With HSE06, we obtain for NaBaSbSe3 (P21/c) a computed least direct gap of 2.26 eV, a density of 4.65 g/cm³ and an energy above competing phases of -5 meV/atom.

Experiment gives BaTi2O5 (C2) a density of 5.2 g/cm³ (monoclinic, single crystal). With HSE06, we obtain for BaTi2O5 (C2) a computed least direct gap of 4.32 eV, a density of 5.11 g/cm³ and an energy above competing phases of 18 meV/atom.